First-principles data

Calculations on a substrate-free Hf0.5Zr0.5O2 film with a thickness of 8 cation layers, cut parallel to the (011) plane of the polar Pca21 crystal (pristine surfaces, applied biaxial strain -1.5%, c-axis polarization, Hf and Zr occupying alternate cation planes) with HSE06 on r2SCAN+rVV10 geometries (remark: not checked against measurements; it may have no barrier to the lower form; only metastable) yield a vacuum level difference between the polar faces (positive minus negative) of -2.18 eV.
Calculations on a substrate-free HfO2 film with a thickness of 4 cation layers, cut parallel to the (101) plane of the polar Pca21 crystal (polar axis: c, adsorbates: none) with PBEsol on r2SCAN+rVV10 geometries (remark: not checked against measurements; it may have no barrier to the lower form; only metastable) yield a vacuum level difference between the polar faces (positive minus negative) of -1.05 eV.